Computed values

formula	space group	case	functional	remark	calculated band gap [eV]	experimental value
TiSiC2	#156	-	HSE06 hybrid DFT	-	1.74	-
ZrNb2C2	#71	-	HISS+SOC	-	0.00	-
YMn2GeSi	#107	-	HSE06 hybrid DFT	-	0.00	-
aluminum(II) oxide	#139	-	evGW0@r2SCAN	-	4.54	-
Na2PbGeSe4	Cm	+2.25% biaxial strain in the (010) plane	HSE06 hybrid DFT	-	2.03	-
silicon carbide	#187	at 4 GPa	r2SCAN0	-	2.96	SiC (hexagonal, P63mc) at ambient pressure: band gap = 3.0 eV (293 K)
Y2ScNiCu2Al3	#38	-	HSE06 hybrid DFT	-	0.00	-
CaPt3Si	I4mm	-	HISS	-	0.00	-
MgBeSe2	#115	-	HSE06 hybrid DFT	-	3.72	-
KTlPbI4	#8	-	HSE06 hybrid DFT	-	3.05	-
Tl2SCl4IBr	#107	-	DFT-LDA	-	0.81	-
AlSc4InN6	#156	-	TASK	-	1.22	-
InGa2AlAs4	#160	-	DFT (PBEsol)	-	0.20	-
Ba2AgSb	Fm-3m	on the lattice of Ca2AgSb	HSEsol	-	0.16	-
tin sesquioxide	#12	+2% biaxial strain in the (001) plane, other dimensions held	DFT-LDA	doubtful: the k-points may have missed a band edge, or a crossing of bands	0.64	-
HfNb2Mo	#71	-	HSE12s	-	0.00	-